With WC, we obtain for Ti2OsRu3Si2 (Pn-3m) (remark: doubtful: it includes the strain energy of another functional's geometry) a mixing energy relative to TiRu$_2$Si and TiOs$_2$Si in the Fm-3m structure of 1.129 meV per atom.